First-principles data

Task: estimate the a mean-field microkinetic model on RPBE//rev-vdW-DF2 (worse than guessing on published processes) result for thermal Ir ALD on Ir(111) using (MeCp)Ir(COD) followed by CH3OH (doses: 10 Pa for 2 s then 100 Pa for 10 s, with 5 s purges, cod: 1,5-cyclooctadiene) (remark: this model missed its lab check; the model has no sink for the precursor's carbon, so any that stays limits growth; no growth of Ir; that may be false, as this functional puts deposition too far uphill).
Answer: net Ir growth per cycle at 100 °C 0.00 atoms/nm², net Ir growth per cycle at 200 °C 0.00 atoms/nm², net Ir growth per cycle at 300 °C 0.00 atoms/nm² and net Ir growth per cycle at 400 °C 0.00 atoms/nm²

Task: estimate the a mean-field microkinetic model on optB88-vdW//rev-vdW-DF2 (worse than guessing on published processes) result for thermal ALD of IrSi on Si-terminated IrSi(011) (axes b < a < c) from IrCl(CO)3, then SiHCl3, then H2 (doses: 10 Pa for 2 s then 100 Pa for 10 s then 100 Pa for 10 s, with 5 s purges) (remark: this model missed its lab check; growth from the precursor alone may be false; the model has no sink for the precursor's carbon, so any that stays limits growth; some by-products' volatility is assumed; self-limited growth, off the film's composition).
Answer: net Ir growth per cycle at 200 °C 5.9 atoms/nm², net Si growth per cycle at 200 °C 0.17 atoms/nm², net Ir growth per cycle at 300 °C 12 atoms/nm², net Si growth per cycle at 300 °C 1.6 atoms/nm², net Ir growth per cycle at 400 °C 16 atoms/nm² and net Si growth per cycle at 400 °C 2.0 atoms/nm²